Formula; Space group; System; Theory; Remark; Result
monoclinic HfO2; -; nearest-neighbor C_O–Zr_Hf pair, defect charge +4, O site with CN = 3, C1 point symmetry; PBEsol at r2SCAN's lattice; -; mean C–O distance (defect C to 2 O neighbours) 1.317 Å
bare Ru(0001); -; "reaction AlMe3 → AlMe2* + Me* (AlMe3 = trimethylaluminium) at a full inhibitor layer of acetic acid (bound by AcOH → C2H3O2* + ½ H2; 7.6 per nm²), less one molecule per cell,, 1.57 nm² cell, gas at 10 Pa"; transition-state theory on rev-vdW-DF2//r2SCAN+rVV10; "not checked against measurements; from a constrained structure, not a true saddle; the top may be a constrained point on the way into the layer; with estimated vibrations"; "Arrhenius E_a of the reaction from the adsorbed state at 250 °C 0.45 eV; decadic logarithm of the rate coefficient in s⁻¹ for reaction out of the adsorbed state at 250 °C 8.8; decadic logarithm of the reverse reaction rate constant, k in s⁻¹, at 250 °C 1.2; base-10 logarithm of the per-site forward rate in s⁻¹ at 250 °C, assuming no reverse reaction 0.2"
orthorhombic intermetallic ScPdGa; Pnma, no. 62; relaxed using the r2SCAN functional, b the shortest axis and c the longest; r2SCAN+SOC; -; "(ρ₀λ)_a, constant mean free path 9.51 ×10⁻¹⁶ Ω m²; ρλ along the b axis at constant λ 13.8 ×10⁻¹⁶ Ω m²; ρλ along the c axis at constant λ 21.3 ×10⁻¹⁶ Ω m²; ρλ product (constant mean free path, from the direction-averaged conductivity) 13.4 ×10⁻¹⁶ Ω m²"
a-Ta2O5 slab with 4.7 surface OH per nm²; -; "reaction O-H* + HfCl4 → O-HfCl3* + HCl at a full inhibitor layer of acetylacetone (enol) (bound by Hacac + OH* → C5H7O2* + H2O; 3.1 per nm²), less one molecule per cell,, 1.27 nm² slab cell, gas phase at 10 Pa"; transition-state theory on ωB97M-V//r2SCAN+rVV10; "not checked against measurements; one patch of a glass that a learned potential made; the slab has a lower form; with estimated vibrations"; "E_a for desorption of the gaseous product (Arrhenius, 250 °C) 0.29 eV; 250 °C desorption rate constant of the gaseous product, as log10(k/s⁻¹) 12.7"
gas-phase electron–BH2(OH2) collision process yielding the BH(OH2)⁺ fragment ion, a neutral H atom and 2 free electrons; -; -; ωB97M-V//ωB97X-D3(BJ); "not checked against measurements; the neutral has a lower form"; thermochemical threshold E_th(0 K) 10.39 eV
the reaction cyclo[CH(Si)CHCHCHCH]* → (Cp)* + Si* on Si-terminated TaSi2(10-12); -; -; harmonic transition-state theory on r2SCAN+rVV10//rev-vdW-DF2; the same calculation in rev-vdW-DF2 missed its lab check on barriers; "log₁₀ of the forward rate constant k_f (s⁻¹) at 200 °C 1.9; log₁₀ of the forward rate constant k_f (s⁻¹) at 300 °C 4.1; log₁₀ of the forward rate constant k_f (s⁻¹) at 400 °C 5.6; log10 of the reverse rate constant in s⁻¹ at 300 °C, per site at unit coverages 5.5"
gas-phase abstraction pathway from WO2Cl2 + CH3 to WO2Cl + CH3Cl; -; -; PBE0-D3(BJ)//ωB97X-D3(BJ); "the same calculation in ωB97M-V missed its lab check on transition metals' reaction enthalpies; strong spin-orbit coupling is left out"; enthalpy of reaction at 298 K 93.9 kJ/mol
gaseous MoCpEt(CO)3; -; -; PBE0-D3(BJ); -; "permanent electric dipole moment 3.92 D; HOMO energy, E_HOMO -6.39 eV; calculated ΔE_HOMO-LUMO 5.13 eV; vibrational zero-point energy 462.6 kJ/mol; standard molar entropy at 298 K 500 J/(mol K); harmonic wavenumber of the strongest infrared band 2040 cm^-1"
the reaction AlH3I* → AlH2I* + H* on Al-terminated θ-CuAl2(001); -; -; r2SCAN+rVV10//rev-vdW-DF2; this method puts whole depositions too far uphill; Δ_rE for separately adsorbed species 0.48 eV
methylated amorphous SiO2 (a model of SiOCH), with 2.8 Si-CH3 and 1.4 OH per nm²; -; "reaction RuCpEt(CO)2 → Ru(C5H5)Et(CO)* + CO (RuCpEt(CO)2 = dicarbonyl(cyclopentadienyl)(ethyl)ruthenium) at a full inhibitor layer of bis(dimethylamino)dimethylsilane (bound by SiMe2(NMe2)2 + H* → SiC4H12N* + C2H7N; 0.7 per nm²), 1.45 nm² cell, gas at 10 Pa"; transition-state theory on ωB97M-V//r2SCAN+rVV10; "not checked against measurements; from a constrained structure, not a true saddle; one patch of a glass that a learned potential made; the slab may have a lower form; with estimated vibrations"; decadic logarithm of the rate coefficient in s⁻¹ for reaction out of the adsorbed state at 250 °C -12.0
gaseous [BCl2(NEtMe)]2; -; -; PBE0-D3(BJ); -; "permanent electric dipole moment 1.35 D; HOMO energy, E_HOMO -8.08 eV; calculated ΔE_HOMO-LUMO 7.79 eV; vibrational zero-point energy 638.3 kJ/mol; standard molar entropy at 298 K 524 J/(mol K); harmonic wavenumber of the strongest infrared band 851 cm^-1"
HNMe2 adsorbed on Si(110), with one H on each top Si atom; -; undissociated, 0.80 molecules/nm²; RPBE-D3//r2SCAN+rVV10; not checked against measurements; adsorbate binding energy E_b (more negative = stronger binding) -0.30 eV
bare Mo(110) surface; -; "MoCl5 adsorbed on a full inhibitor layer of pyrrole (bound by pyrrole → C4H4N* + ½ H2; 4.6 per nm²), surface cell area 1.54 nm²"; transition-state theory on optB88-vdW//r2SCAN+rVV10; "not checked against measurements; each molecule is taken to wait as the bound ion; the adsorbed precursor is ionized, so this holds only at about one per cell; with estimated vibrations"; "Arrhenius activation energy E_a,des for desorption of the intact molecule, T = 400 °C 1.94 eV; log10 k_des (k_des in s⁻¹) for desorption of the intact molecule at 250 °C -1.9; log10 k_des (k_des in s⁻¹) for desorption of the intact molecule at 400 °C 2.3; log10 k_des (k_des in s⁻¹) for desorption of the intact molecule at 550 °C 4.9"
wurtzite-phase AlN; -; biaxially strained (-2%) (0001) film, coherent polarization reversal through the layered hexagonal phase; HSE06 on r2SCAN+rVV10 geometries; not checked against measurements; ΔE_sw (switching barrier) 603.5 meV per formula unit
surface reaction CH2CCHCC_ads → CHCCHCC_ads + H_ads on RhAl(110), Al/Rh termination; -; -; harmonic transition-state theory on r2SCAN+rVV10//rev-vdW-DF2; the same calculation in rev-vdW-DF2 missed its lab check on barriers; "log₁₀ of the forward rate constant k_f (s⁻¹) at 200 °C 9.9; log₁₀ of the forward rate constant k_f (s⁻¹) at 300 °C 10.6; log₁₀ of the forward rate constant k_f (s⁻¹) at 400 °C 11.1; log10 of the reverse rate constant in s⁻¹ at 300 °C, per site at unit coverages 6.7"
Pca2₁ Hf0.5Zr0.5O2 with In on 3.12% and Ta on 3.12% of the cation sites; -; fully relaxed, one Hf15Zr15InTaO64 SQS, uniform shift-across (SA) switching path through Pbcm, O passing through the cation planes; HSE06 on r2SCAN+rVV10 geometries; -; calculated band gap (at the transition state) 5.35 eV
a-InGaO (In:Ga = 1:1); -; O atom (bonded to 2 In and 2 Ga at 1.95 to 2.65 Å), defect-free, melt-quenched sample 1; r2SCAN with semicore states; "such values missed their lab check; a learned potential made the glass"; ¹⁷O QCC (C_Q) 3.36 MHz
amorphous In-Ga-Zn oxide (In:Ga:Zn = 3:1:2); -; "H that isn't a hydroxyl's at an O vacancy holding one H (charge 0; with one electron trapped on metals)"; DFT-r2SCAN; "not checked against measurements; a learned potential made the glass; such forms are almost never the stable ones; most sites may ionize in a larger cell"; "average isotropic ¹H hyperfine coupling constant over 4 sites 65 MHz; A_iso(¹H) (min. of 4 sites) 31 MHz; A_iso(¹H) (maximum of 4 sites) 103 MHz; standard deviation (1σ) of the ¹H isotropic hyperfine coupling constant over 4 sites 29 MHz"
4H-SiC; -; Se_C defect, at the h site of C, total magnetic moment 0 μ_B for q = +2 and 1 μ_B for q = +1; DD-r2SCAN; -; "configuration coordinate displacement ΔQ for the +2/+1 transition 1.51 amu^½ Å; maximum ionic displacement between the +2 and +1 charge states 0.22 Å"
the reaction Rh(C2H4)2(acac)* → Rh(C2H4)2* + acac* on Rh(111); -; acac: acetylacetonate; harmonic transition-state theory on RPBE//rev-vdW-DF2; it probably has a faster way to split; "log10 of the reverse rate constant in s⁻¹ at 300 °C, per site at unit coverages 6.9; log10 of the reactive sticking coefficient at 300 °C -13.6"
reaction B2* → 2 B* on Ni-terminated δ-Ni2Si(100) (axes b < a < c); -; -; harmonic transition-state theory on optB88-vdW//rev-vdW-DF2; "the same calculation in rev-vdW-DF2 missed its lab check on barriers; the saddle has no imaginary mode on a rigid slab; the surface itself rearranges; a lower minimum than the products' lies just after the saddle"; log10 of the reverse rate constant in s⁻¹ at 300 °C, per site at unit coverages 10.7
C; Fd-3m; Os on C's site, net spin 1 μB at charge +1 and 0 μB at charge 0; HISS; this method missed its lab check; "trap level E_t − E_v (+/0) 0.77 eV; trap depth E_c − E_t (+/0) 5.25 eV"
yttrium-doped wurtzite Al0.67Sc0.33N (16.7% of cation sites); -; 0 GPa, one Al24Sc16Y8N48 quasirandom supercell, spatially uniform +P to −P switching through P6_3/mmc; r2SCAN+rVV10; -; "V_TS per cation 24.27 Å^3; transition-state c/a ratio 1.268; calculated band gap (at the transition state) 1.40 eV"
Cu substituting for Al at the Σ3 (112)[1-10] symmetric tilt grain boundary in L12 Al3Sc; -; 0.61 at/nm² of solute; DFT-r2SCAN; "not checked against measurements; the solute's site lies off the boundary plane"; segregation energy at the most favorable site relative to the corresponding bulk Al3Sc site, negative if segregating -0.03 eV
a Si dangling bond (backed by three C) near the interface of Al2O3 on 4H-SiC(0001); -; 0.8 Å into the 4H-SiC from interface 1, the Si face, (0001), of 4H-SiC against Al2O3, total charge 0, reaction: Si• + H2 → Si-H + H; LC-ωPBE + transition-state theory with a kT/h prefactor; "one path at one site in one model; the same calculation in HSE06 missed its lab check"; "order of magnitude, log10(k/s⁻¹), of the forward rate with zero-point vibrational energy correction at 125 °C 7.9; order of magnitude, log10(k/s⁻¹), of the forward rate with zero-point vibrational energy correction at 400 °C 10.2"
thermal ALD of Ir on Ir(111) using Ir(acac)3 and O3; -; doses: 10 Pa for 2 s then 100 Pa for 10 s, with 5 s purges, acac: acetylacetonate; a mean-field microkinetic model on optB88-vdW//rev-vdW-DF2 (worse than guessing on published processes); "this model missed its lab check; the model has no sink for the precursor's carbon, so any that stays limits growth; saturation is unsure, as dense layers rebuild the surface; self-limited growth"; "net Ir deposition per ALD cycle at 200 °C 0.52 atoms/nm²; net Ir deposition per ALD cycle at 300 °C 0.82 atoms/nm²"
3-atom Mo cluster on hydroxylated α-Al2O3(0001), with 15.3 bridging OH per nm²; -; most stable structure located, not reacted with the substrate; DFT-PBEsol; the same calculation in r2SCAN+rVV10 missed its lab check; "energy per atom above the bulk-metal reference 3.93 eV; cohesive energy per atom of the adsorbed cluster, including its bonding to the surface, vs. free atoms (positive = bound) 3.19 eV"
gas-phase dissociative ionization e⁻ + AlBr3(OMe2) → AlBr3⁺ + Me2O + 2 e⁻; -; -; ωB97M-V//ωB97X-D3(BJ); not checked against measurements; thermochemical threshold E_th(0 K) 11.79 eV
reaction of [Cu(H2O)6]²⁺ with SO3²⁻ in water to give [Cu(SO3)(H2O)3] and 3 H2O; -; ligand, in any protonation state: sulfite; ωB97M-V/SMD//B3LYP-D4 with 12 explicit outer waters; "this method missed its lab check; the method's mean absolute error on like measurements is 1.8 log units"; "log10 K_assoc at T = 25 °C 6.7; standard Gibbs free energy of reaction at 25 °C -38.0 kJ/mol"
gas-phase dissociative ionization e⁻ + GaCl3(NMe3) → GaCl2(NMe3) + Cl⁺ + 2 e⁻; -; -; B2GP-PLYP-D3(BJ)//ωB97X-D3(BJ); not checked against measurements; thermochemical threshold E_th(0 K) 17.45 eV
formation of the OH⁻ fragment ion from gas-phase IrO2(OH)2⁻ by neutral loss of IrO2(OH); -; -; ωB97M-V//ωB97X-D3(BJ); "not checked against measurements; unsure, as CCSD(T) disagrees"; energy change on dissociation at 0 K 2.89 eV
bare amorphous InGaZnO4; -; "N atom (in C6H18N3Ti; bonded to 2 C and Ti, and to Zn of the surface; one of 2 alike) of reacted Ti(NMe2)4 (split into C6H18N3Ti (on O and Zn) and C2H6N (on Ga)), coverage 0.86 per nm²"; r2SCAN ΔSCF on r2SCAN+rVV10 geometries; "not checked against measurements; one small patch, and a learned potential made the glass; other products may be lower"; "N 1s core-level shift (CLS) referenced to N bonded to 2 C and Ti in a free Ti(NMe2)4 molecule 1.86 eV; initial-state part of the N 1s shift (relative to N bonded to 2 C and Ti in gaseous Ti(NMe2)4) 2.85 eV; final-state (screening) part of the N 1s shift (relative to N bonded to 2 C and Ti in gaseous Ti(NMe2)4) -0.99 eV"